Calculated properties

HSE06 at r²SCAN's lattice gives Mn on Ga's site next to Si on Ga's site in wurtzite GaN (space group P63mc) (charge +1, Cs symmetry) an average distance between the defect Si atom and 4 neighboring N atoms of 1.776 Å.